| Formula | Case | Functional | Remark | Result |
|---|---|---|---|---|
| β-Si3N4(0001) with 6.0 NH2 and 6.0 NH per nm² | reaction N-H* + B2H6 → N-B2H5* + H2 (first ligand exchange), 1.50 nm² cell | ωB97M-V//r2SCAN+rVV10 | not checked against measurements; other bonds change too | ΔE_rxn from the separated reactants to the separated products -0.64 eV; ΔE_rxn from the separated reactants to the adsorbed products, prior to desorption -0.71 eV; energy needed to release the adsorbed product into the gas phase 0.07 eV |
| gaseous C2H | name: ethynyl radical | ωB97M-V//ωB97X-D3(BJ) | - | C 2p contribution to the orbital occupied by the extra electron at the optimized anion geometry 59 %; C 2s contribution to the orbital occupied by the extra electron at the optimized anion geometry 34 %; excess-electron MO fraction outside the free atoms' occupied AO shells (optimized anion) 5 %; r_rms (added-electron orbital, anion at its optimized geometry) 1.2 Å |
| the reaction CH2CHCH2* → CH2CHCH* + H* on Ir(211) | - | r2SCAN+rVV10//rev-vdW-DF2 | not checked against measurements | Δ_rE for separately adsorbed species -0.15 eV |
| reaction [Ag(H2O)5]⁺ + C3H3N2⁻ ⇌ [Ag(C3H4N2)(OH)] + 4 H2O in aqueous solution | ligand, in any protonation state: pyrazole | ωB97M-V/C-PCM//B3LYP-D4 with no outer waters | the same calculation in ωB97M-V/SMD missed its lab check; a structure keeps a stray imaginary mode | common logarithm of the equilibrium binding constant at 25 °C 12.0 |